Computed values

DFT (r2SCAN) predicts that the B<sub>i</sub> defect in B3 AlAs (charge state +1) has a distance from B to Al (the 3rd to 4th nearest Al) of 3.17 Å and a stretching force constant between B and Al (the 3rd to 4th nearest Al) of 0.6 eV/Å².